DFT results

| compound | space group | theory | result |
|---|---|---|---|
| LaHf2CoIr | Cmcm | BEEF-vdW | V/N 21.5 Å^3/atom |
| InAlS3 | C2/m | r2SCAN+rVV10 | E_f -0.98 eV atom⁻¹ |
| TiCuAl | Imma | SOGGA | net spin moment 0.29 μ_B/atom |
| CaTiB4 | P6/mmm | hybrid DFT (HSE06) | DOS within ~0.2 eV of E_F 0.252 states/eV per atom; G_H 181.8 GPa; Hill Young's modulus E_H 409.7 GPa; elastic stiffness coefficient c11 498.0 GPa; elastic stiffness coefficient c12 50.50 GPa; elastic stiffness coefficient c13 50.39 GPa |